DFT results

Calculations on the band of the symmetric Si-O stretch of O bonded to two Si (mixed with the rock of CH3 bonded to Si; motion of the slab's own bonds; 2 modes per cell) at the reacting site after the step O-H* + O-SiMe2(NMe2)* → (O)2SiMe2* + HNMe2 (earlier: SiMe2(NMe2)2 binds at O-H and loses NMe2 as HNMe2) on a-SiO₂ surface at a coverage of 4.1 OH/nm² (1.5 nm² cell) with PBEsol (remark: not checked against measurements; one small patch, and a learned potential made the glass; the product may have lower forms; less sure, as it couples to atoms that were held) yield an infrared intensity (per cell, field normal to the surface) of 20 km/mol.